Computed values

- indium mononitride (InN) (P4$_{2}$/mnm, No. 136): r²SCAN B$_{0}$ 130 GPa; vs observed: InN (wurtzite, P63mc): bulk modulus = 125 GPa (X-ray diffraction)